With r²SCAN+rVV10, against HSE06's band edges, we obtain for interstitial H in stannite Cu2CdSiTe4 (I-42m) a defect donor level below the conduction band edge of 0.86 eV, an energy of the defect's acceptor level (E_VBM = 0) of 0.43 eV, an ionization energy of the deepest defect level, measured from the nearer band edge of 0.43 eV and an E_f(H_i⁺, EF = E_VBM) of 1.36 eV.